Calculations on Nb2VS4 in Pmma with DFT (r2SCAN) yield a mean atomic volume of 17 A^3/atom. Calculations on MgVMo<sub>3</sub>N<sub>6</sub> in P-31m, No. 162 with DFT (r2SCAN) yield a mean atomic volume of 10 A^3/atom. With r2SCAN+rVV10, we obtain for Ni3Co6S8 in R3m a mean atomic volume of 14 A^3/atom. Calculations on Ir<sub>3</sub>Pt<sub>2</sub>P<sub>2</sub> in Pmmn, No. 59 with r2SCAN+rVV10 yield a mean atomic volume of 14 A^3/atom. With DFT (r2SCAN), we obtain for TiTaCo<sub>6</sub> in Fm-3m, No. 225 a mean atomic volume of 12 A^3/atom. Calculations on CaSmCoRuSi<sub>2</sub> in P4/nmm, No. 129 with DFT (r2SCAN) yield a mean atomic volume of 19 A^3/atom. With r2SCAN+rVV10, we obtain for Zn<sub>3</sub>SnO<sub>5</sub> in Pmn2<sub>1</sub>, No. 31 a mean atomic volume of 12 A^3/atom. With DFT (r2SCAN), we obtain for MnCoNi<sub>2</sub>Ge<sub>2</sub> in P3m1, No. 156 a mean atomic volume of 12 A^3/atom. Calculations on Sc2MoO5 in C2/c with DFT (r2SCAN) yield a mean atomic volume of 11 A^3/atom. With r2SCAN+rVV10, we obtain for Au2RuO6 in P-1 a mean atomic volume of 15 A^3/atom. Calculations on TaNb<sub>2</sub>O<sub>5</sub> in R-3, No. 148 with DFT (r2SCAN) yield a mean atomic volume of 13 A^3/atom. Calculations on PtInS<sub>4</sub> in P-3m1, No. 164 with r2SCAN+rVV10 yield a mean atomic volume of 20 A^3/atom. Calculations on YMn₃O₅ in P3m1 with DFT (r2SCAN) yield a mean atomic volume of 13 A^3/atom. With DFT (r2SCAN), we obtain for Co3SnSi in P4/nmm a mean atomic volume of 14 A^3/atom. With r2SCAN+U, we obtain for LiCuMgCrO4 in Cm a mean atomic volume of 9 A^3/atom. With r2SCAN+U, we obtain for YPtCrO<sub>5</sub> in Pmn2<sub>1</sub>, No. 31 a mean atomic volume of 11 A^3/atom.